Hf2TiGeO8 in P2/m, neutral F interstitial, 24-atom cell, from the pure elements | WC (remark: doubtful: it includes the strain energy of another functional's geometry) | defect formation energy: 0.82 eV
Fr2ThI6 in P-3m1, (10-10) surface plane, 14.5 Å film | GGA-PBEsol | electron affinity: 2.41 eV
Zr<sub>2</sub>CoS<sub>4</sub> in #8, (010) surface plane, 3.6 Å thick layer | r²SCAN | largest spin moment on one atom: 1.564 μB
MgPtNiAl in #216, (110) surface plane, 4.3 Å thick layer | r2SCAN+rVV10 | work function: 4.12 eV
ZrNbMn4 in P-3m1 | HSE06 | density of states within about 0.4 eV of the Fermi level: 0.519 states/eV per atom | spin polarisation near the Fermi level: -9.30 % | largest spin moment on one atom: 3.780 μB
Hf<sub>6</sub>GaBi<sub>2</sub> in #189, neutral V<sub>Hf</sub> defect (12-fold site), vs. pure elements, 27 atoms/cell | r²SCAN | defect formation energy: 2.09 eV
RhAl<sub>5</sub> in #140, Ge<sub>Al</sub> defect (2-fold site), 1 of 20 replaced | GGA-PBEsol | density of states within about 0.4 eV of the Fermi level: 0.310 states/eV per atom
TiAl in I41/amd, (001) surface, 8.7 Å film | GGA-PBEsol | work function: 4.20 eV